Simulation summary

When Pt₃Ag₂Cu [P3̄m1, #164] is calculated with r2SCAN meta-GGA, the lowest ω_opt(Γ) (< 0 if imaginary) is 32.22 cm^-1. When SnGeO2 [P4mm] (-3% biaxial strain in the (001) plane) is calculated with HSE06 hybrid DFT, the calculated minimum direct energy gap is 2.750 eV. We ran GGA-PBEsol on ordered Sr₀.₈Ca₀.₂S [I4/mmm, #139] and found that its Debye temperature from elastic constants is 353.6 K. When KAgC₂ [P4/mmm, #123] (-2.25% biaxial strain in the (110) plane) is calculated with HISS, the lowest ω_opt(Γ) (< 0 if imaginary) is 69.44 cm^-1. We ran rVV10+U on cubic perovskite SrFeO₃ and found that its lowest ω_opt(Γ) (< 0 if imaginary) is 152.1 cm^-1. We ran HSE06 hybrid DFT on Ba₂Ta₂O₇ [Imma, #74] and found that its calculated band gap Eg is 4.53 eV. We ran r2SCAN-L on LaScRhSi₂ [I4̄m2, #119] and found that its density of states within about 0.2 eV of the Fermi energy is 0.509 states/eV per atom. We ran vdW-DF3-opt2 on Ti₄SiN₃ [R3̄m, #166] and found that its E_f is -1.62 eV per atom.